Task: estimate the r2SCAN result for Ar bound to the Al vacancy in tetragonal Ru-Al compound Ru2Al3 in I4/mmm, no. 139 (energetically preferred site on the aluminum sublattice, argon adjacent to 5 Ru and 9 Al).
Answer: d_min(Ar-Ru) 2.63 Å, d_min(Ar-Al) 2.72 Å and Ar–vacancy distance (vacancy on the nearest ideal Al site) 0.17 Å